DFT results

tetragonal GaInMg2La (#107) by r2SCAN → real part of the relative permittivity at 633 nm -3.0, ε2 at 633 nm 20
AgIn2 (I41/amd) by r2SCAN → real part of the relative permittivity at 633 nm -30, ε2 at 633 nm 19
hexagonal GaMg2 (#189) by r2SCAN → real part of the relative permittivity at 633 nm -19, ε2 at 633 nm 46
Y2NS (R-3m) by r2SCAN → real part of the relative permittivity at 633 nm -2.4, ε2 at 633 nm 3.5
orthorhombic InZn5Rh6 (#71) by r2SCAN → real part of the relative permittivity at 633 nm 0.34, ε2 at 633 nm 14
hexagonal Ta9Ni2S6 (#189) by r2SCAN → real part of the relative permittivity at 633 nm 2.2, ε2 at 633 nm 20
orthorhombic Cu4Nb3Si4 (#71) by r2SCAN → real part of the relative permittivity at 633 nm 11, ε2 at 633 nm 21
monoclinic AlGa4Mg (#12) by r2SCAN → real part of the relative permittivity at 633 nm -33, ε2 at 633 nm 26
Rh3Te8 (R-3) by r²SCAN+rVV10 → real part of the relative permittivity at 633 nm 11, ε2 at 633 nm 22
orthorhombic Au3Sr2 (#71) by r2SCAN → real part of the relative permittivity at 633 nm -7.5, ε2 at 633 nm 12
NbRh3 (Pm-3m) by r2SCAN → real part of the relative permittivity at 633 nm 2.2, ε2 at 633 nm 43
cubic InAgScLi (#216) by r2SCAN → real part of the relative permittivity at 633 nm 7.2, ε2 at 633 nm 20
cubic InY3B (#221) by r2SCAN → real part of the relative permittivity at 633 nm 3.5, ε2 at 633 nm 9.9
LaScS2 (R3m) by r2SCAN → real part of the relative permittivity at 633 nm -3.3, ε2 at 633 nm 3.9
monoclinic Pt3MgSi (#8) by r2SCAN → real part of the relative permittivity at 633 nm -3.6, ε2 at 633 nm 21
hexagonal Fe3MnTa2 (#194) by r2SCAN → real part of the relative permittivity at 633 nm -0.14, ε2 at 633 nm 31
hexagonal InPtPdLa (#187) by r2SCAN → real part of the relative permittivity at 633 nm -3.8, ε2 at 633 nm 8.3
La3Ir2Ge4 (C2/m) by r2SCAN → real part of the relative permittivity at 633 nm 3.8, ε2 at 633 nm 12
tetragonal BiPt4Sr2Sb3 (#115) by r2SCAN → real part of the relative permittivity at 633 nm -3.8, ε2 at 633 nm 14
Pt3RhSe8 (R-3m) by r²SCAN+rVV10 → real part of the relative permittivity at 633 nm 15, ε2 at 633 nm 13
orthorhombic NiMg5 (#51) by r2SCAN → real part of the relative permittivity at 633 nm -19, ε2 at 633 nm 22
orthorhombic PdZr3C (#63) by r2SCAN → real part of the relative permittivity at 633 nm -2.5, ε2 at 633 nm 19
orthorhombic AlZnAuTi (#47) by r2SCAN → real part of the relative permittivity at 633 nm -1.4, ε2 at 633 nm 15
orthorhombic Ag7Ca2 (#63) by r2SCAN → real part of the relative permittivity at 633 nm -15, ε2 at 633 nm 6.2